First-principles data

gas-phase reaction Co(MeCp)(CO)2 → Co(MeCp)(CO) + CO by ωB97M(2)//PBE0-D3(BJ) (remark: this method missed its lab check; far from the other functionals) => BDE at 298 K 305.5 kJ/mol
reaction Ni(CH3CH(CH2)CH3)(tmeda)Cl* → Ni(CH3C(CH2)CH3)(tmeda)Cl* + H* on Al/Ni-terminated NiAl(110), tmeda: tetramethylethylenediamine by harmonic transition-state theory on RPBE//rev-vdW-DF2 => 200 °C forward rate constant, log10(k/s⁻¹) -0.6, 300 °C forward rate constant, log10(k/s⁻¹) 1.9, 400 °C forward rate constant, log10(k/s⁻¹) 3.6, log10 of the reverse reaction rate per site in s⁻¹ at unit coverages and 300 °C -1.0
gas-phase dissociative ionization e⁻ + TiCpMe2 → TiCpMe⁺ + CH3 + 2 e⁻ by ωB97M-V//ωB97X-D3(BJ) (remark: not checked against measurements) => thermochemical onset at 0 K 8.70 eV
C (Fd-3m), Be on C's site by DD-RSH-CAM => minimum Be–C interatomic distance in charge state -2 1.64 angstrom, distance of the Be atom from the lattice site, charge -2 0.00 angstrom
gaseous SiMe(SH), name: methyl(sulfanyl)silicon by PBE0-D3(BJ)//ωB97X-D3(BJ) (remark: not checked against measurements) => IP_vert 8.49 eV, adiabatic ionisation energy 8.07 eV, electron affinity (vertical) 0.42 eV, adiabatic electron affinity 0.65 eV, first VDE of the corresponding monoanion 0.75 eV
[Ge(C2H3O2)(C2H4O2)(OH)3] dissolved in water, trigonal bipyramidal, singlet, ligand bound by 2 carboxyl O, protonated at carboxyl O; ligand, in any protonation state: acetate by B3LYP-D4/C-PCM with no outer waters => smallest bond length r(Ge–O) to a ligand carboxyl group 1.890 angstrom, Ge–O(ligand carboxyl) bond length (max.) 2.146 angstrom, shortest Ge–OH bond length 1.776 angstrom, maximum Ge–OH bond distance 1.792 angstrom
atomic fluorine adsorbed on Si-terminated Mo5Si3(110) by detailed balance with unit sticking on rev-vdW-DF2 (remark: this method missed its lab check on binding energies) => log10 of the desorption rate constant in s⁻¹ at 200 °C -38.6, log10 of the desorption rate constant in s⁻¹ at 300 °C -29.4, log10 of the desorption rate constant in s⁻¹ at 400 °C -22.9
amorphous SiO2 film surface with an areal OH density of 4.1/nm², MoCl5 adsorbed on a full inhibitor layer of bis(dimethylamino)dimethylsilane (bound by SiMe2(NMe2)2 + H* → SiC4H12N* + C2H7N; 2.1 per nm²), 1.45 nm² of surface per supercell by HSE06-D3(BJ)//r2SCAN+rVV10 (remark: not checked against measurements; one patch of a glass that a learned potential made; the slab has a lower form) => molecular ΔE_ads (negative for binding) -0.94 eV
bare monoclinic HfO2(-111), surface Hf atom (bonded to 6 O, and to O of the adsorbate; 1.3 Å below the adsorbate-free surface's top heavy atom; one of 2 alike) beside intact adsorbed HCOOH, coverage 0.76 per nm² by r2SCAN on r2SCAN+rVV10 geometries (remark: at best metastable, as a reacted form is lower) => ground-state partial charge on Hf from Bader analysis 2.67 e, Bader atomic charge q(Hf) in the core-hole final state, hole charge counted 2.80 e, CLS_max − CLS_min for Hf 4f7/2 over like atoms (initial state) 0.21 eV
reaction Ru(cymene)(chd)* → Ru(cyclo[CH2CHCHCHCHCH])(cymene)* + H* on Ru(0001) precovered with 5.0 H per nm², 1.59 nm² cell, chd: 1,3-cyclohexadiene, cymene: p-cymene by harmonic transition-state theory on RPBE//rev-vdW-DF2 (remark: the search may have missed a lower arrangement of the layer; any barrier to entering the layer is left out; may be too fast, as any rise to the separated fragments isn't counted) => log10(reaction probability per collision from the gas) at 300 °C, site blocking by the layer ignored -15.6
Ga2O3 (amorphous), O atom (bonded to 4 Ga; to 3 Ga without the defect; 2.31 Å from the defect) at an O vacancy holding one H (charge +1; as H on metal; the missing O was bonded to 3 Ga; nearest metals Ga at 1.8 Å, Ga at 2.0 Å, Ga at 2.3 Å, Ga at 3.1 Å and Ga at 3.2 Å) by LAK on r2SCAN geometries (remark: such values missed their lab check; a learned potential made the glass) => ¹⁷O C_Q 3.22 MHz
ZnO (P63mc) with Cd on 2.78% of the Zn sites (1.2×10²¹ cm⁻³), periodic array of neutral dopants, at the undoped r2SCAN lattice, no spin-orbit coupling by HSE06 on r2SCAN geometries (remark: not checked against measurements) => dopant-induced VB edge shift (host-core reference) 0.022 eV, Bloch character retained by the valence band edge 97 %, Cd character at the top of the valence band 1.0 %, ΔE_CBM (doped minus undoped, host cores aligned) -0.036 eV, spectral weight retained by the conduction band edge 100 %, cadmium character of the conduction band edge 3.3 %